- rutile MgF2 (P42/mnm): an optimally tuned hybrid (PBE-based) offset of the lowest direct gap above the band gap, calculated with the optimally tuned hybrid 0.00 eV, tuned short-range Hartree–Fock exchange fraction 48.2 %, spread of the Wannier function used for tuning 0.55 Å²
- SrLuAgTe<sub>3</sub> (strontium lutetium silver telluride) (Cmcm): an optimally tuned hybrid (PBE-based, with a spin-orbit correction) offset of the lowest direct gap above the band gap, calculated with the optimally tuned hybrid 0.29 eV